a-InGaZnO4, O atom (neighbours Zn at 1.93 Å (which has 4 O), In at 2.13 Å (5 O), In at 2.13 Å (5 O), Zn at 2.40 Å (6 O); 2.49 Å from the defect) at an O vacancy holding two H (charge +1; as two H on metals; the missing O was bonded to 1 Ga and 3 Zn; nearest metals Zn at 1.8 Å, Zn at 1.9 Å, Zn at 2.6 Å, Ga at 3.1 Å and In at 3.4 Å) by HSE06 on r²SCAN geometries (remark: a learned potential made the glass; the structure isn't a minimum in HSE06; this form is never the stable one in HSE06) → isotropic ¹⁷O hyperfine coupling -15.9 MHz, principal ¹⁷O hyperfine value (smallest in size) 2.6 MHz, principal ¹⁷O hyperfine value (middle in size) 2.9 MHz, principal ¹⁷O hyperfine value (largest in size) -53.3 MHz